{"compound": "Cd3ZnSe4", "space_group": "P-43m", "method": "DFT (PBEsol)", "shear modulus (Hill average) [GPa]": 18.07, "Young's modulus (Hill average) [GPa]": 48.89, "elastic constant C11 [GPa]": 69.81, "elastic constant C12 [GPa]": 48.28, "elastic constant C44 [GPa]": 25.55}
{"compound": "TaTiAl10", "space_group": "P312", "method": "PET-OMat-S (machine-learned potential)", "bulk modulus [GPa]": 98}
{"compound": "Sr3Ga", "space_group": "Fm-3m", "method": "DFT (PBEsol)", "elastic constant C44 [GPa]": 11.86, "Poisson's ratio (Hill average)": 0.355}
{"compound": "Ag5NiSn2", "space_group": "Pmm2", "method": "DFT (PBEsol)", "remark": "without LO-TO splitting", "top optical phonon [cm⁻¹]": 181}
{"compound": "TaNbCo6", "space_group": "P-6m2", "system": "+2.4% biaxial strain in the (0001) plane", "method": "DFT (PBEsol)", "density of states within about 0.2 eV of the Fermi level [states/eV per atom]": 1.021, "energy relative to the unstrained cell [meV/atom]": 21.00, "mean in-plane stress, positive in tension [GPa]": 11.48}
{"compound": "wurtzite SiGe", "space_group": "P63mc", "method": "DFT (PBE)", "volume [Å³ per atom]": 22}
{"compound": "IrCo2", "space_group": "Immm", "method": "PET-OMat-S (machine-learned potential)", "volume [Å³ per atom]": 12}
{"compound": "MgAl2HfO6", "space_group": "R32", "method": "r2SCAN+rVV10", "mean electron mass [electron masses]": 0.55}